Computed values

r2SCAN+U run on Rb4AgNp3O12 in Im-3m finished: nearest-neighbour bond length d(Np–O) = 1.91 angstrom, nearest-neighbour bond length d(Ag–O) = 2.40 angstrom, nearest-neighbour bond length d(Rb–O) = 3.05 angstrom
r2SCAN run on Au2 Pt1 Zn4 in No. 65 finished: spectral reflectance R(λ) at 450 nm = 53 %, spectral reflectance R(λ) at 550 nm = 74 %, spectral reflectance R(λ) at 633 nm = 75 %, spectral reflectance R(λ) at 650 nm = 75 %
r2SCAN+rVV10 run on C10H7BF2N2O2 in No. 2 finished: mean C Bader volume = 9.8 Å³, mean H Bader volume = 6.0 Å³, mean B Bader volume = 1.1 Å³, mean O Bader volume = 14.4 Å³, mean N Bader volume = 13.9 Å³, mean F Bader volume = 16.6 Å³
r2SCAN run on Ru6 Sc1 Y5 in No. 71 finished: σ_abs/V for a small spherical nanoparticle in water at λ = 400–700 nm = 19 μm²/μm³, σ_abs/V for a small spherical nanoparticle in water at λ = 700–1350 nm = 8.9 μm²/μm³
r2SCAN+U run on Co3 O8 Te1 in No. 186 finished: magnetisation μ0M = 0.095 T
r2SCAN + spin-orbit coupling run on TlSnF7 in P21/c finished: spin-orbit-induced spin splitting in the valence band = 0.00 meV, spin-splitting parameter α of the valence band = 0.00 eV Å, CB spin splitting = 0.00 meV, SOC-induced spin-splitting parameter α (conduction band) = 0.00 eV Å
HSE06 run on F6 H2 Li1 Pu1 in No. 14 finished: calculated band gap = 3.80 eV
r2SCAN run on Li3Ac2InPb4 in P-4m2 finished: mean Li Bader volume = 3.8 Å³, mean Ac Bader volume = 30.3 Å³, mean In Bader volume = 30.0 Å³, mean Pb Bader volume = 41.7 Å³
r2SCAN run on Fe1 Ni3 in No. 123 finished: Im ε_inter at ħω = 0.5 eV = 44, Im ε_inter at ħω = 0.75 eV = 35, Im ε_inter at ħω = 1 eV = 27, Im ε_inter at ħω = 1.25 eV = 30, Im ε_inter at ħω = 1.5 eV = 29, Im ε_inter at ħω = 2 eV = 24
r2SCAN+rVV10 shifted to the HSE06 gap run on Br1 I7 Sn4 in No. 156 finished: refractive index in the long-wavelength limit = 2.59, ε_inf = 6.73, n(589 nm) = 2.87, static electronic birefringence = 0.065, birefringence at 589 nm = 0.094, direct absorption edge (α = 1 μm⁻¹) = 2.62 eV
r2SCAN run on As3 Ba2 Ga1 Pd4 in No. 115 finished: Im ε_inter at ħω = 0.5 eV = 73, Im ε_inter at ħω = 0.75 eV = 41, Im ε_inter at ħω = 1 eV = 22, Im ε_inter at ħω = 1.25 eV = 18, Im ε_inter at ħω = 1.5 eV = 17, Im ε_inter at ħω = 2 eV = 10
r2SCAN+U run on F2 Fe2 Li3 O8 P2 in No. 2 finished: calculated minimum direct energy gap = 0.74 eV
r2SCAN+rVV10 run on C12H8N4NiO2 in No. 14 finished: mean Ni Bader volume = 9.3 Å³, mean C Bader volume = 9.8 Å³, mean O Bader volume = 14.5 Å³, mean N Bader volume = 12.6 Å³, mean H Bader volume = 6.5 Å³
r2SCAN run on MgPdIn4 in Cmcm finished: spectral width of the indefinite-permittivity range = 0.00 eV, mean imaginary part of the interband dielectric function from 800 to 2500 nm = 70
r2SCAN+rVV10 run on Br8 In3 Mg1 Tl3 in No. 166 finished: occupation n_4p per Br atom = 5.4, DOS-weighted average of E − E_VBM over occupied Br 4p states = -2.59 eV
r2SCAN+U run on manganese(II) hexafluoroarsenate in No. 122 finished: K/G = 3.03, longitudinal elastic wave velocity (vl) = 2.93 km s⁻¹, shear wave velocity = 1.40 km s⁻¹, Debye velocity = 1.58 km s⁻¹, Debye characteristic temperature = 193 K, κL,min = 0.54 W/m·K
r2SCAN run on Nb1 V4 W1 in No. 216 finished: spectral reflectance R(λ) at 450 nm = 58 %, spectral reflectance R(λ) at 550 nm = 63 %, spectral reflectance R(λ) at 633 nm = 63 %, spectral reflectance R(λ) at 650 nm = 63 %
r2SCAN run on YP5O14 in C2/c finished: electron effective mass in a direction tilted 2 degrees from the c axis = 0.62 m0, effective mass of electrons in the plane perpendicular to that direction = 0.54 m0
r2SCAN run on Co2 Ge2 Zn1 in No. 51 finished: total magnetic moment per atom = 0.00 Bohr magnetons per atom
r2SCAN run on B2 Cu1 F8 Rb1 in No. 148 finished: nearest-neighbour bond length d(B–F) = 1.40 angstrom, nearest-neighbour bond length d(Cu–F) = 2.26 angstrom, nearest-neighbour bond length d(Rb–F) = 2.92 angstrom
r2SCAN run on Ba1 O7 Ta2 Tl2 in No. 139 finished: conduction-band effective mass parallel to the ab plane = 0.32 m0
r2SCAN shifted to the HSE06 gap run on Ba4Sm4Zn3PtO15 in P63mc (remark: 4f levels left out) finished: direct absorption edge (α = 1 μm⁻¹) = 4.37 eV, calculated absorption onset energy minus bandgap = 0.08 eV, direct absorption edge (α = 10 μm⁻¹) = 5.03 eV, direct contribution to the absorption coefficient at 589 nm = 0.00 per μm, limiting efficiency of a 0.5-micrometre-thick solar cell based on the direct absorption spectrum = 0.0 %
r2SCAN shifted to the HSE06 gap run on La1 O6 Y3 in No. 206 finished: direct absorption edge (α = 10 μm⁻¹) = 6.11 eV, direct contribution to the absorption coefficient at 589 nm = 0.00 per μm, limiting efficiency of a 0.5-micrometre-thick solar cell based on the direct absorption spectrum = 0.0 %
r2SCAN run on Cr3 Fe1 Nb2 in No. 166 finished: bulk elastic modulus = 216 GPa